Computed values

ordered WSe$_{1.5}$Te$_{0.5}$ [P1], I replacing Se (site 6 of 6), substituted fraction x = 1/12 | r²SCAN+D3(BJ)-ATM | calculated widest gap near the Fermi level 0.781 eV | calculated gap between filled and empty levels 0.000 eV
Ca$_{2}$GeS$_{4}$ [P2$_{1}$], As replacing S (site 3 of 4), substituted fraction x = 1/16 | DFT-HSE06 | calculated widest gap near the Fermi level 1.516 eV | calculated gap between filled and empty levels 1.516 eV | net spin moment of the cell 1 μB | largest spin moment on one atom 0.397 μB
Cd3Tl2Sb3 [P-1], P substituting for Sb (next to 3 Cd and 1 Sb), 1 in 12 | M06-SX | calculated widest gap near the Fermi level 0.447 eV | calculated gap between filled and empty levels 0.447 eV
Zn$_{3}$BeS$_{4}$ [P-43m], neutral Cu interstitial, simulation box of 32 atoms | DFT-HSE06 | calculated widest gap near the Fermi level 3.582 eV | calculated gap between filled and empty levels 0.000 eV